DFT results

SCAN run on LiLaSb2O7 (I-4m2, tetragonal), -3% (001) biaxial strain finished: calculated Eg (direct) = 1.166 eV
PBEsol run on BaZrGe2Si2 (Imm2, orthorhombic) (remark: doubtful) finished: mean density of states in a window of roughly ±0.2 eV centred on EF = 0.244 states/eV per atom
Stillinger-Weber (force field) run on Cd2Zn2S3Te (P3m1, trigonal) (remark: without LO-TO splitting) finished: top zone-centre optical mode = 439 cm⁻¹
PET-OMat-S (machine-learned potential) run on Cd5S2Se2Te (I-4m2, tetragonal), [001] axis strained uniaxially by -4.5% finished: atomic volume = 29.2 A^3/atom
PBEsol run on Hf3ZrO8 (Amm2), -1% uniaxial strain along [001] finished: elastic strain energy = 1.229 meV/atom, σ (uniaxial, tension positive) = -3.306 GPa
LDA run on YGaAlN3 (Cm, monoclinic) finished: average electron effective mass = 0.65 m_0
PBE run on FeAl2F9 (P-3m1), -2% biaxial strain in the (0001) plane (remark: doubtful) finished: elastic strain energy = 6.086 meV/atom
TPSS run on ZrHfH2 (Pmm2, orthorhombic) finished: mean density of states in a window of roughly ±0.4 eV centred on EF = 0.500 states/eV per atom